DFT results

| formula | symmetry | system | method | remark | isotropic part of the ⁴⁷Ti hyperfine tensor [MHz] | dipolar hyperfine constant T for ⁴⁷Ti (A∥ = a_iso + 2T) [MHz] |
|---|---|---|---|---|---|---|
| rutile TiO2 | P42/mnm | Os on Ti's site, charge 0, spin 1, about D2h symmetry, nucleus: Ti with 6 O at 1.91 to 2.00 Å, 3.59 Å from the atom with the most spin, mean of 4 alike | DD-PBE0 on HSE06 geometries | hardly checked against measurements for such a metal | -0.43 | -0.34 |